First-principles data

GaAu3Ca2 (Fmmm); DFT (r2SCAN); reflectance (450 nm): 57 %; reflectance (550 nm): 55 %; reflectance (633 nm): 59 %; reflectance (650 nm): 63 %
Ta2ScC3 (Immm); DFT (r2SCAN); reflectance (450 nm): 38 %; reflectance (550 nm): 35 %; reflectance (633 nm): 30 %; reflectance (650 nm): 30 %
Ca2Rh2Bi (C2/c); DFT (r2SCAN); reflectance (450 nm): 49 %; reflectance (550 nm): 51 %; reflectance (633 nm): 51 %; reflectance (650 nm): 51 %
Al2Au7Cu2 (Immm); DFT (r2SCAN); reflectance (450 nm): 49 %; reflectance (550 nm): 66 %; reflectance (633 nm): 73 %; reflectance (650 nm): 74 %
Cu2Ni5La5 (C2/m); DFT (r2SCAN); reflectance (450 nm): 55 %; reflectance (550 nm): 55 %; reflectance (633 nm): 57 %; reflectance (650 nm): 58 %
ZnCo2Ge (Fm-3m); DFT (r2SCAN); reflectance (450 nm): 42 %; reflectance (550 nm): 50 %; reflectance (633 nm): 50 %; reflectance (650 nm): 50 %
Bi2AuSm (P4/nmm); r2SCAN+rVV10; reflectance (450 nm): 63 %; reflectance (550 nm): 65 %; reflectance (633 nm): 64 %; reflectance (650 nm): 64 %
AuLaGe3 (I4mm); DFT (r2SCAN); reflectance (450 nm): 64 %; reflectance (550 nm): 65 %; reflectance (633 nm): 67 %; reflectance (650 nm): 67 %
Pb3NiTm5 (P63/mcm); DFT (r2SCAN); reflectance (450 nm): 51 %; reflectance (550 nm): 45 %; reflectance (633 nm): 51 %; reflectance (650 nm): 51 %
Ga3IrSc8 (P63mc); DFT (r2SCAN); reflectance (450 nm): 46 %; reflectance (550 nm): 53 %; reflectance (633 nm): 52 %; reflectance (650 nm): 52 %
ZnCu2Pd6 (Fmmm); DFT (r2SCAN); reflectance (450 nm): 55 %; reflectance (550 nm): 62 %; reflectance (633 nm): 66 %; reflectance (650 nm): 66 %
TaZr5 (Cm); DFT (r2SCAN); reflectance (450 nm): 53 %; reflectance (550 nm): 54 %; reflectance (633 nm): 57 %; reflectance (650 nm): 57 %